DFT results

GFN1-xTB (tight binding) gives a neutral Si-site vacancy (VSi) (site 3 of 9) in Si9C (space group R3m, #160) (periodic cell with 40 atoms) a near-Fermi-level density of states (DOS, window half-width ≈ 0.4 eV) of 0.137 states/eV per atom.
DFT (PBE) gives the (010) surface plane of Ta2VC3 (space group Immm, #71) (film thickness 6.5 Å) a workfunction of 3.4 eV.
DFT-LDA gives SnGeS2 (space group Cm, #8) a smallest interatomic separation of 2.589 Å.
DFT (PBEsol) gives a neutral H interstitial in Zr2CS MAX phase (space group P63/mmc) (32-atom cell, from the pure elements) a defect formation energy of 1.0 eV.